First-principles data

(V_S + H) near the interface of monolayer MoS₂ with an overlying amorphous SiO₂ film, at a depth of 1.5 Å in single-layer MoS₂ from interface 1 by r²SCAN+rVV10 (remark: one site in one model; a broken-symmetry spin state; not checked against measurements) => binding energy (positive if bound) relative to interstitial H 0.4 Å into the monolayer MoS2 (Fermi level at the CBM of monolayer MoS2) 1.84 eV